Simulation summary

Calculations on the etch step (*Ge)GeH2F + HF(g) → *GeH + GeH2F2(g) (HF breaking the last Ge-Ge back bond) on H/Ge(111) at a coverage of one H on every top-layer Ge atom (1.25 nm² cell) with r2SCAN+rVV10 yield a Ge-F distance at the transition state (a bond that the reaction forms) of 2.05 Å, a Ge-H distance at the transition state (a bond that the reaction forms) of 1.77 Å, a scissile F–H bond length in the transition structure of 1.36 angstrom, a TS bond distance of the Ge–Ge bond cleaved in the reaction of 2.79 angstrom and a lower bound on the magnitude of the TS imaginary frequency of 895 cm-1.